DFT results

Compound  Space group  Case  Functional  Remark  Result
gallium arsenide  #216  Te_As at the As core of the 30° Shockley partial dislocation, Burgers vector 1/6⟨112⟩, line along ⟨110⟩, glide plane (111), core structure: glide set, with its core atoms paired along the line, one defect per 16.0 Å of line  dielectric-dependent r2SCAN hybrid on r2SCAN geometries  the same calculation in r2SCAN missed its lab check in Si; the core shifts or is rebuilt, so it depends on the defects' spacing; includes the potential of a charged line, which depends on the cell  defect–dislocation interaction energy at E_F = E_g/2 above the VBM, attraction counted as positive, charge -1 at the core and +1 in bulk 0.51 eV
gas-phase NH3⁺ formation via e⁻ + YCl3(NH3) → YCl3 + NH3⁺ + 2e⁻  -  -  CCSD(T)//ωB97X-D3(BJ)  not checked against measurements  minimum energy thermochemically required for the reaction at 0 K 11.63 eV
amorphous Si3N4 with NH2 and NH surface densities of 4.3 and 4.3 nm⁻², respectively  -  Cl atom (bonded to Si) of intact adsorbed SiH2Cl2, θ = 0.86 nm⁻²  HSE06 ΔSCF on r2SCAN+rVV10 geometries  its lab check passed, but had no case like this; one small patch, and a learned potential made the glass; the surface is metastable, as it has a lower form  Cl 2p3/2 BE (vs. E_vac of the adsorbate-free surface, one-point calibration to experiment) 203.74 eV
gaseous Rh(PF3)⁻  -  singlet, anion of: (trifluorophosphine)rhodium  PBE0-D3(BJ)//ωB97X-D3(BJ)  -  S–T gap E_triplet − E_singlet (without ZPVE) 0.50 eV
Rh self-diffusion along the coincidence interface of Rh(111) with N-terminated wurtzite AlN(000-1)  -  4:3 coincidence cell, rotation angle 30°, AlN strained by -0.1% and -0.1%  GGA-PBEsol  the same calculation in r2SCAN missed its lab check; an idealized interface; may depend on the cell's width  diffusion activation energy along [-101], including any defect formation 2.36 eV; diffusion activation energy along [1-21], including any defect formation 2.36 eV; activation energy difference relative to bulk diffusion, along the easiest direction -1.72 eV
ligand redistribution SiF4(g) + Al(CH3)2Cl(g) → SiClF3(g) + Al(CH3)2F(g)  -  -  PW6B95-D3(BJ)//ωB97X-D3(BJ)  not checked against measurements  enthalpy of the singlet transition state for step 1 of 2 relative to the separated reactants at 298 K 13.4 kJ/mol
conversion of surface-bound cyclopentadienyl into surface-bound cyclo[CCHCHCHCH] and an adsorbed hydrogen atom on the Hf/N-terminated (100) face of HfN  -  -  r2SCAN+rVV10//rev-vdW-DF2  not checked against measurements; the program warned about an electronic state  reaction energy for separately adsorbed reactants and products 0.07 eV
the gas-phase dissociative electron attachment e⁻ + InCl2(PH3) → InCl2⁻ + PH3  -  -  B2GP-PLYP-D3(BJ)//ωB97X-D3(BJ)  not checked against measurements  minimum energy thermochemically required for the reaction at 0 K -2.85 eV
CH3CCH adsorbate on Mo(110)  -  -  rev-vdW-DF2  -  change in zero-point energy upon adsorption 0.04 eV; adsorbate net charge from Bader charge analysis -1.11 e; work function change upon adsorption at one adsorbate per 1.12 nm² -0.41 eV; top harmonic vibrational frequency of the adsorbed species 2988 cm⁻¹
interface model of orthorhombic Hf0.5Zr0.5O2(100) on a-Al2O3  -  Hf atom (bonded to 7 O at 2.03 to 2.28 Å; 6.4 Å into the orthorhombic Hf0.5Zr0.5O2 from the interface) in a stack  r2SCAN ΔSCF on HSE06 geometries  atoms' shifts narrowly missed their lab check; one small model of the interface; the alloy is an ordered stand-in; the frozen core made Hf's shifts 21% too large in test molecules  Hf 4f BE shift (vs. mean line inside orthorhombic Hf0.5Zr0.5O2) 0.03 eV
a-InGaZnO (In:Ga:Zn = 1:4:1)  -  O atom (bonded to 1 In, 1 Ga and 2 Zn at 1.87 to 2.17 Å), quenched sample no. 2, free of defects  LAK on r2SCAN geometries  such values missed their lab check; a learned potential made the glass  NQCC C_Q for ¹⁷O -3.33 MHz
the gas-phase protolysis Al(CH3)2Cl + N2H4 → Al(NH2NH)(CH3)2 + HCl  -  -  ωB97X-D3(BJ)  -  length of the newly formed Al–N bond in the first product 1.84 Å; Al–N Mayer bond order in the first product (new bond) 1.37; Hirshfeld partial charge on the Al atom of the first product 0.52 e; length of the newly formed H–Cl bond in the second product 1.28 Å; Mayer bond order of the new H-Cl bond in the second product 0.99
Si(111) whose top-layer Si atoms each carry one Cl  -  etch step (*Si)2SiCl2 + F2(g) → (*Si)SiCl2F + *SiF (F2 breaking the Si-Si back bond; once the site has reacted with 1 Cl2), 1.15 nm² surface cell  transition-state theory on HSE06-D3(BJ)//r2SCAN+rVV10  r2SCAN+rVV10 missed its lab check on barriers; a lower path may exist; a structure isn't fully relaxed; an adsorbed atom starts beneath the surface; includes the strain of a crowded layer  log10 of the rate of passing over the activation barrier in s⁻¹ per available site, gas reactant at 1 Torr, 25 °C -9.9; log10 of the rate of passing over the activation barrier in s⁻¹ per available site, gas reactant at 1 Torr, 250 °C -4.1; log10 of the rate of passing over the activation barrier in s⁻¹ per available site, gas reactant at 1 Torr, 600 °C -0.9
low-density amorphous structure of InGaZnO4 at 4.75 grams per cubic centimetre  -  Ga atom (bonded to 4 O at 1.77 to 1.88 Å), quenched sample no. 7, free of defects  r2SCAN with semicore states  such values missed their lab check; a learned potential made the glass  ⁷¹Ga QCC (C_Q) -24.6 MHz
single Cl-for-O substitution in an amorphous oxide with cation composition In:Ga:Zn = 1:3:6  -  O site originally coordinated by Ga (1.82 Å) and two Zn (1.87 and 1.94 Å)  HSE06 hybrid DFT  a learned potential made the glass; not checked against measurements; one site in one model  O-vacancy filling reaction energy vs. ½Cl2 (q_empty = 0, q_filled = +1, E_F at CBM, favorable below zero) -0.84 eV; O-vacancy filling reaction energy vs. ½Cl2 (q_empty = +2, q_filled = +1, E_F at CBM, favorable below zero) -1.99 eV
CN* -> C* + N* on Si-terminated CoSi2(111)  -  -  harmonic transition-state theory on optB88-vdW//rev-vdW-DF2  the same calculation in rev-vdW-DF2 missed its lab check on barriers; the surface itself rearranges; a much lower path may exist  log10 of the site-normalized backward rate constant in s⁻¹ at unit coverages, 300 °C 6.3
gaseous FeBr(CO)2  -  name: bromodicarbonyliron  r2SCAN-D4//ωB97X-D3(BJ)  not checked against measurements  anion vertical detachment energy 2.88 eV
perovskite-structured CaTiO3  -  (111) film at 0% biaxial strain, space group Pnma, pseudocubic axes a ≤ b ≤ c  r2SCAN+rVV10  this method missed its lab check; functionals disagree on whether it's polar; its symmetry isn't settled; r2SCAN+rVV10 missed a lab check of how strain shifts anatase's soft mode  frequency of the soft mode polarized along a 78 cm⁻¹; frequency of the b-polarised soft phonon 18 cm⁻¹; c-axis soft-mode frequency 18 cm⁻¹; fractional soft-mode contribution to ε_ion along a 0.44; soft-mode fraction of the ionic dielectric tensor component ε_ion,bb 0.89; relative weight of the soft mode in the phonon part of the permittivity (E ∥ c) 0.89
the gas-phase dissociative electron attachment e⁻ + NbO2Br → NbO2 + Br⁻  -  -  CCSD(T)//ωB97X-D3(BJ)  not checked against measurements; some of this molecule's thresholds have a large triples correction  minimum energy thermochemically required for the reaction at 0 K 0.78 eV
activated complex in the gas-phase protolytic reaction between WO2Cl2 and CH3OH that yields WO2(CH3O)Cl and HCl  -  on the singlet surface  ωB97X-D3(BJ)  -  W···Cl separation in the bond undergoing cleavage 2.74 Å; Mayer bond order (MBO) of the W–Cl bond being broken 0.39; H···O separation in the bond undergoing cleavage 1.32 Å; Mayer bond order (MBO) of the H–O bond being broken 0.28; interatomic distance R(W-O) of the incipient bond 1.98 Å; Mayer bond order of the forming W-O bond 0.75
the reaction CCHCHCH(C)O* → CCHCHCHO* + C* on Ru(10-11)  -  -  harmonic transition-state theory on RPBE//rev-vdW-DF2  -  base-10 logarithm of the forward reaction rate constant in s⁻¹ at 200 °C 7.0; base-10 logarithm of the forward reaction rate constant in s⁻¹ at 300 °C 8.1; base-10 logarithm of the forward reaction rate constant in s⁻¹ at 400 °C 8.8; log10 of the site-normalized backward rate constant in s⁻¹ at unit coverages, 300 °C -1.9
intermediate species in the vapor-phase ligand exchange of HfCl4 with AlI3 producing HfCl3I and AlClI2  -  2S+1 = 1, both reactant-side and product-side bonds present  ωB97M-V//ωB97X-D3(BJ)  not checked against measurements  enthalpy at 298 K with respect to the infinitely separated reactants -70.0 kJ/mol
amorphous In-Ga-Zn oxide (In:Ga:Zn = 4:2:3)  -  In atom (bonded to 5 O; 3.08 Å from the defect) at interstitial H (charge +1; as a hydroxyl; nearest metals In at 2.6 Å, In at 2.6 Å, In at 2.7 Å, Ga at 2.8 Å and In at 3.0 Å)  HSE06 on r2SCAN geometries  such values missed their lab check, which had only other elements; a learned potential made the glass  ¹¹⁵In quadrupolar coupling constant C_Q -171 MHz
gas-phase SiH2Cl2 activation by CuCl through oxidative addition to yield CuH(SiHCl2)Cl  -  -  ωB97X-D3(BJ)  a species has a lower, rearranged form; the path may end in a higher isomer of the product; a species is a high-lying triplet, not what would really form  entropy of reaction at 298 K and 1 bar -105.4 J/(mol K); reaction zero-point energy change ΔE_ZPE -7.6 kJ/mol
amorphous SiO2 with 4.1×10¹⁴ OH/cm²  -  reaction O-H* + (O)2Si(SiCl3)Cl* → (O)3Si(SiCl3)* + HCl (later ligand exchange; following O-H* + Si2Cl6 → O-Si(SiCl3)Cl2* + HCl and then O-H* + O-Si(SiCl3)Cl2* → (O)2Si(SiCl3)Cl* + HCl; the grafted Si is bonded to two O of the surface; SiCl3 = trichlorosilyl), 1.45 nm² surface cell  rev-vdW-DF2//r2SCAN+rVV10  not checked against measurements; may be largely strain; one patch of a glass that a learned potential made  ΔE_rxn (separated products) 2.01 eV; reaction energy with products still adsorbed 1.79 eV; E_des of the gaseous product 0.21 eV
a-InGaO (In:Ga = 1:2)  -  In atom (with a share of the trapped electrons; neighbours O at 2.02, 2.12 and 2.19 Å; nearest metal Ga at 2.54 Å; 2.08 Å from the defect) at an O vacancy (charge 0; the missing O was bonded to 1 In and 2 Ga; nearest metals Ga at 1.4 Å, Ga at 2.0 Å, In at 2.1 Å, Ga at 3.4 Å and Ga at 3.4 Å)  HSE06 ΔSCF on r2SCAN geometries  not checked against measurements; a learned potential made the glass  ΔBE(In 3d) relative to the In mean in the defect-free film -0.32 eV
4H-silicon carbide  #186  Co_{Si} defect, 4H structure, h site of the Si sublattice, defect charge +1, 1 × 10^20 defects per cm³, scattering by free carriers omitted, mean over directions  HSE06 (partly with r2SCAN force constants) + T-matrix and Boltzmann transport  the same calculation in r2SCAN missed its lab check on dopants that give free carriers; the defect's scattering is probably a little low; from a small supercell, whose images affect the defect strongly  reduction in lattice thermal conductivity at room temperature 47 %; added lattice thermal resistivity Δ(1/κ_L) at room temperature 1.8 m K/kW
Zn impurity at the Σ5 (310)[001] symmetric tilt grain boundary in face-centered cubic Rh  -  one impurity atom per 0.91 nm²  r2SCAN meta-GGA  this method missed its lab check  segregation energy at the most stable site, relative to a substitutional site in bulk Rh (negative = favorable segregation) -0.15 eV
wurtzite ZnO alloyed with Na and Y at 8.33% and 8.33% of the cation sites, respectively  -  cell and ions relaxed to zero stress, one Zn40Na4Y4O48 SQS cell, single ferroelectric domain  DFT-LDA  the same calculation in r2SCAN+rVV10 missed its lab check  33 component of the piezoelectric strain tensor d 22.4 pm/V; 31 component of the piezoelectric strain tensor d -10.5 pm/V; 15 component of the piezoelectric strain tensor d -18.2 pm/V; substrate-clamped piezoelectric response d33,f along c 9.27 pm/V
gas-phase dissociative electron attachment e⁻ + dmamp → (CH3)2NCH2C(CH3)2⁻ + O  -  parent molecule: 1-dimethylamino-2-methyl-2-propoxyl radical  B2GP-PLYP-D3(BJ)//ωB97X-D3(BJ)  not checked against measurements  minimum energy thermochemically required for the reaction at 0 K 3.63 eV
fluorinated bixbyite In2O3(111) with 3.4 F/nm²  -  reaction In* + 3 F* + 2 Al(CH3)3(g) → In vacancy + InF(CH3)2(g) + 2 AlF(CH3)2(g) at a top In atom (originally bonded to 3 O and 3 F), 1.78 nm² surface cell  rev-vdW-DF2//r2SCAN+rVV10  r2SCAN+rVV10 missed its lab check on which materials etch  overall reaction energy per removed atom 2.54 eV
antipolar o-Hf0.25Zr0.75O2 (Pbca) with uncompensated V_O on 1.56% of O sites  -  0 GPa, Zr24Hf8O63 quasirandom supercell, single configuration  r2SCAN+rVV10  -  unit-cell volume per cation site 33.39 Å³